ordinary Si-Si bond with an additional fluorine atom close to the interface between SiO₂ and Si₀.₇₅Ge₀.₂₅(001) coherently strained to Si, z = 1.6 Å into Si₀.₇₅Ge₀.₂₅, with z = 0 at interface 1 by HISS (remark: one site in one model; its depth differs with its charge; the same calculation in HSE06 missed its lab check) → +1/-1 trap level above the Si₀.₇₅Ge₀.₂₅ valence band edge 0.86 eV